DFT results

PBEsol+D3 gives NaNO2 (space group Imm2) (-1% uniaxial strain along [010]) a CBM effective mass of 2.76 mₑ.
PBE predicts that Li2TaNbO6 (space group C2) (+1% uniaxial strain along [010], other dimensions held) (remark: doubtful) has a CBM effective mass of 4.09 mₑ.
optB86b-vdW gives ScInO3 (space group R32) ((0001)-plane biaxial strain: +1%) a CBM effective mass of 0.35 mₑ.
PBE+D3(BJ) predicts that Sn5MgO6 (space group P4mm) ((001)-plane biaxial strain: -0.8%) has a CBM effective mass of 0.35 mₑ.
LDA (VWN) predicts that 2H-tungsten disulphide has a CBM effective mass of 0.52 mₑ.
PBEsol gives YLuAl2O6 (space group P-3m1) a CBM effective mass of 0.38 mₑ.
WC gives ordered Hg0.25Zn0.75S (space group P3m1) (under +2.25% shear between [1-100] and [11-20]) a CBM effective mass of 0.13 mₑ.
PW91 gives potassium hexachlorostannate(IV) (K2SnCl6) (space group Fm-3m) (uniaxial [110] strain of +1.2%) a CBM effective mass of 0.53 mₑ.
GLLB-SC gives zinc blende hafnium monocarbide (uniaxial [001] strain of +3%) (remark: doubtful) a CBM effective mass of 0.89 mₑ.
GFN1-xTB (tight binding) predicts that PbSi4C5 (space group R3m) has a CBM effective mass of 0.73 mₑ.
PBEsol predicts that HgZn3S2Se2 (space group P3m1) has a CBM effective mass of 0.08 mₑ.
r2SCAN+D3(BJ) gives HO (space group P41212) (remark: doubtful) a CBM effective mass of 2.27 mₑ.
r2SCAN gives BaPbSn2O6 (space group Amm2) ((001)-plane biaxial strain: -1%) a CBM effective mass of 0.26 mₑ.
PBEsol predicts that In2GaAlS6 (space group R3) has a CBM effective mass of 0.11 mₑ.
GLLB-SC predicts that WMo3S2Se6 (space group Cm) (remark: doubtful) has a CBM effective mass of 0.62 mₑ.
PBEsol predicts that a two-dimensional crystal of NbS2Cl2 has a CBM effective mass of 1.14 mₑ.